DFT results

crystal & case & functional & remark & result \\
\hline
Si52N56H16 supercell representing Si-rich amorphous SiN:H with 13 at% H & reaction Si-N + HF → Si-F + H-N of one molecule with one Si-N bond, at one 1.78 Å bond picked for a low transition state, with the attacked Si bonded to 3 N and 1 Si, and the leaving N to 3 Si at angles of 103° and 113° to the bond, at the transition state & r2SCAN+rVV10 & the glass is a bond-switching model; the attacked bond doesn't fully break & Bader effective charge of the Si being attacked 2.68 e; Bader charge on the leaving N atom -2.22 e; net atomic charge of the molecule's F from Bader analysis -0.79 e; QTAIM charge of the transferred H atom 0.65 e \\
amorphous Si46N32C26H28 (SiCN:H, [H] = 21 at.%) & reaction Si-H + HF → Si-F + H2 of one molecule with one Si-H bond, at one 1.49 Å bond picked as typical, with the attacked Si bonded to H at 1.49, N at 1.87, C at 1.88 and C at 1.98 Å, and the leaving H to 1 Si, with the molecule beside it, before it reacts & r2SCAN+rVV10 & the glass is a bond-switching model & Bader effective charge of the Si being attacked 2.74 e; Bader charge on the leaving H atom -0.67 e; net atomic charge of the molecule's F from Bader analysis -0.81 e; QTAIM charge of the transferred H atom 0.73 e \\
amorphous Si36N22C28H54 (SiCN:H, [H] = 39 at.%) & reaction Si-C + NH3 → Si-NH2 + H-C of one molecule with one Si-C bond, at one 1.85 Å bond picked as typical, with the attacked Si bonded to 1 H, 1 N and 2 C, and the leaving C to 1 H and 3 Si at angles of 106°, 110° and 116° to the bond, with the molecule beside it, before it reacts & r2SCAN+rVV10 & the glass is a bond-switching model & Bader effective charge of the Si being attacked 2.83 e; Bader charge on the leaving C atom -2.13 e; net atomic charge of the molecule's N from Bader analysis -1.21 e; QTAIM charge of the transferred H atom 0.38 e \\
amorphous Si36O75H6 cell representing SiO2 with one OH per six silicon atoms & reaction Si-O + HCl → Si-Cl + H-O of one molecule with one Si-O bond, in the product state after cleavage of one typical Si–O bond (length 1.6 Å, Si–O–Si angle 150°, Si center bound to 4 O, departing O to 2 Si) & r2SCAN+rVV10 & the glass is a bond-switching model & Bader effective charge of the Si being attacked 3.20 e; Bader charge on the leaving O atom -1.46 e; net atomic charge of the molecule's Cl from Bader analysis -0.74 e; QTAIM charge of the transferred H atom 0.66 e \\
amorphous SiOCN with 11% H (modelled as Si40O40N18C10H14) & reaction Si-O + NH3 → Si-NH2 + H-O of one molecule with one Si-O bond, at one 1.65 Å bond picked for a low transition state and for a low product, with the attacked Si bonded to 2 O and 2 N, and the leaving O to 2 Si at an angle of 134° to the bond, with the molecule beside it, before it reacts & r2SCAN+rVV10 & the glass is a bond-switching model & Bader effective charge of the Si being attacked 3.18 e; Bader charge on the leaving O atom -1.63 e; net atomic charge of the molecule's N from Bader analysis -1.21 e; QTAIM charge of the transferred H atom 0.41 e \\
amorphous silicon oxyfluoride (SiOF) whose F atomic fraction is 7% (represented by Si36F8O68) & reaction Si-O + HF → Si-F + H-O of one molecule with one Si-O bond, at one typical 1.62 Å bond of the attacked SiO4 unit, leaving O shared by 2 Si with a bond angle of 142°, molecule adjacent prior to reaction & r2SCAN+rVV10 & the glass is a bond-switching model & Bader effective charge of the Si being attacked 3.28 e; Bader charge on the leaving O atom -1.63 e; net atomic charge of the molecule's F from Bader analysis -0.79 e; QTAIM charge of the transferred H atom 0.77 e \\
a-Hf2Si2O5N2 & reaction Si-O + HF → Si-F + H-O of one molecule with one Si-O bond, at one 1.68 Å bond picked as typical, with the attacked Si bonded to 2 O and 2 N, and the leaving O to 1 Si and 2 Hf at angles of 92° and 127° to the bond, at the transition state & r2SCAN+rVV10 & a learned potential made the glass; other bonds change too; the highest of 2 saddles; the attacked bond doesn't fully break; a higher saddle may lie on the way & Bader effective charge of the Si being attacked 3.14 e; Bader charge on the leaving O atom -1.47 e; net atomic charge of the molecule's F from Bader analysis -0.80 e; QTAIM charge of the transferred H atom 0.67 e \\
amorphous SiO2 of ordinary density, built by bond switching & reaction Si-O + HF → Si-F + H-O of one molecule with one Si-O bond, at one 1.64 Å bond picked for a low product, with the attacked Si bonded to 4 O, and the leaving O to 2 Si at an angle of 143° to the bond, before the molecule comes & r2SCAN+rVV10 & the glass is a bond-switching model & Bader effective charge of the Si being attacked 3.26 e; Bader charge on the leaving O atom -1.63 e \\
Si22C22O33H66 model of organosilicate glass (SiCOH) with a methyl-to-silicon ratio of 1 & reaction Si-O + HF → Si-F + H-O of one molecule with one Si-O bond, at the saddle point, single site chosen for low TS energy (bond length 1.64 Å, attacked Si bound to 2 O and 2 C, leaving O bound to 2 Si at 137° to the reacting bond) & r2SCAN+rVV10 & the glass is a bond-switching model; the highest of 2 saddles & Bader effective charge of the Si being attacked 3.02 e; Bader charge on the leaving O atom -1.57 e; net atomic charge of the molecule's F from Bader analysis -0.83 e; QTAIM charge of the transferred H atom 0.70 e \\
phosphorus-doped oxide (PSG) with 1 P per 8 Si (Si32P4O74 cell) & reaction Si-O + NH3 → Si-NH2 + H-O of one molecule with one Si-O bond, at one 1.63 Å bond picked for a low transition state and for a low product, with the attacked Si bonded to 4 O, and the leaving O to 1 P and 1 Si at an angle of 155° to the bond, with the molecule beside it, before it reacts & r2SCAN+rVV10 & the glass is a bond-switching model & Bader effective charge of the Si being attacked 3.25 e; Bader charge on the leaving O atom -1.58 e; net atomic charge of the molecule's N from Bader analysis -1.38 e; QTAIM charge of the transferred H atom 0.48 e \\
a-Si2N2O & reaction Si-N + H2 → Si-H + H-N of one molecule with one Si-N bond, at one 1.88 Å bond picked for a low transition state and for a low product, with the attacked Si bonded to 4 N, and the leaving N to 3 Si at angles of 89° and 156° to the bond, at the transition state & r2SCAN+rVV10 & a learned potential made the glass & Bader effective charge of the Si being attacked 3.03 e; Bader charge on the leaving N atom -2.16 e; Bader effective charge of the attacking H atom from the molecule -0.17 e; QTAIM charge of the transferred H atom 0.06 e \\
organosilicate glass (SiCOH) with two methyl groups to three Si (modelled as Si27C18O45H54) & reaction Si-O + H2 → Si-H + H-O of one molecule with one Si-O bond, at one 1.64 Å bond picked as typical, with the attacked Si bonded to 3 O and 1 C, and the leaving O to 2 Si at an angle of 134° to the bond, before the molecule comes & r2SCAN+rVV10 & the glass is a bond-switching model & Bader effective charge of the Si being attacked 3.15 e; Bader charge on the leaving O atom -1.64 e \\
hydrogenated amorphous silicon carbide (SiC:H) with 42% H (modelled as Si40C44H60) & reaction Si-CH3 + HF → Si-F + CH4 of one molecule with one Si-CH3 bond, at one 1.86 Å bond picked as typical, with the attacked Si bonded to 4 C, and the leaving C to 3 H and 1 Si at angles of 107°, 113° and 114° to the bond, at the transition state & r2SCAN+rVV10 & the glass is a bond-switching model; other bonds change too & Bader effective charge of the Si being attacked 2.59 e; Bader charge on the leaving C atom -0.29 e; net atomic charge of the molecule's F from Bader analysis -0.86 e; QTAIM charge of the transferred H atom 0.05 e \\
amorphous SiN:H network in which H makes up 20% of the atoms (Si44N62H26 cell) & reaction Si-H + H2S → Si-SH + H2 of one molecule with one Si-H bond, at one 1.48 Å bond picked for a low transition state, with the attacked Si bonded to 1 H and 3 N, and the leaving H to 1 Si, with the molecule beside it, before it reacts & r2SCAN+rVV10 & the glass is a bond-switching model & Bader effective charge of the Si being attacked 2.99 e; Bader charge on the leaving H atom -0.68 e; net atomic charge of the molecule's S from Bader analysis -0.09 e; QTAIM charge of the transferred H atom 0.01 e \\
amorphous Al2SiO5 & reaction Si-O + HF → Si-F + H-O of one molecule with one Si-O bond, at one 1.7 Å bond picked as typical, with the attacked Si bonded to 4 O, and the leaving O to 2 Si and 1 Al at angles of 92° and 139° to the bond, in the product & r2SCAN+rVV10 & a learned potential made the glass; other bonds change too & Bader effective charge of the Si being attacked 3.24 e; Bader charge on the leaving O atom -1.53 e; net atomic charge of the molecule's F from Bader analysis -0.88 e; QTAIM charge of the transferred H atom 0.68 e \\
a-SiO_x with x = 1.5 (simulation cell: Si44O66) & reaction Si-Si + NH3 → Si-NH2 + H-Si of one molecule with one Si-Si bond, at one 2.34 Å bond picked as typical, with the attacked Si bonded to 2 O and 2 Si, and the leaving Si to 4 Si at angles of 96°, 97° and 104° to the bond, at the transition state & r2SCAN+rVV10 & the glass is a bond-switching model; the highest of 2 saddles & Bader effective charge of the Si being attacked 2.37 e; Bader charge on the leaving Si atom 0.16 e; net atomic charge of the molecule's N from Bader analysis -1.44 e; QTAIM charge of the transferred H atom 0.46 e \\
organosilica glass (SiCOH) with Si:CH3 = 3:1 (model composition Si30C10O55H30) & reaction Si-O + H2 → Si-H + H-O of one molecule with one Si-O bond, at one typical 1.61 Å bond of the attacked SiO4 unit, leaving O shared by 2 Si with a bond angle of 132°, molecule adjacent prior to reaction & r2SCAN+rVV10 & the glass is a bond-switching model & Bader effective charge of the Si being attacked 3.27 e; Bader charge on the leaving O atom -1.63 e; Bader effective charge of the attacking H atom from the molecule 0.00 e; QTAIM charge of the transferred H atom 0.00 e \\
hybrid organosilica glass (SiCOH) with CH2 substituted for one in four bridging oxygens (simulation cell Si32C16O48H32) & reaction Si-C + NH3 → Si-NH2 + H-C of one molecule with one Si-C bond, molecule-free starting structure, one bond selected as typical: 1.85 Å long, 2 O and 2 C on the Si to be attacked, 2 H and 2 Si on the outgoing C, whose other bonds lie at 110°, 110° and 111° to it & r2SCAN+rVV10 & the glass is a bond-switching model & Bader effective charge of the Si being attacked 3.03 e; Bader charge on the leaving C atom -1.45 e \\
H-free amorphous silicon oxycarbide with 9 at.% C (Si42C10O64 model) & reaction Si-O + H2 → Si-H + H-O of one molecule with one Si-O bond, at one typical 1.63 Å bond of the attacked SiO4 unit, leaving O shared by 2 Si with a bond angle of 134°, molecule adjacent prior to reaction & r2SCAN+rVV10 & the glass is a bond-switching model & Bader effective charge of the Si being attacked 3.26 e; Bader charge on the leaving O atom -1.63 e; Bader effective charge of the attacking H atom from the molecule -0.03 e; QTAIM charge of the transferred H atom 0.03 e \\
a-SiBCN (8 at.% H, Si28B24N54C8H10 supercell) & reaction Si-C + H2 → Si-H + H-C of one molecule with one Si-C bond, at one 1.82 Å bond picked for a low transition state, with the attacked Si bonded to 3 N and 1 C, and the leaving C to 1 B and 2 Si at angles of 106° and 133° to the bond, before the molecule comes & r2SCAN+rVV10 & the glass is a bond-switching model & Bader effective charge of the Si being attacked 3.04 e; Bader charge on the leaving C atom -2.58 e \\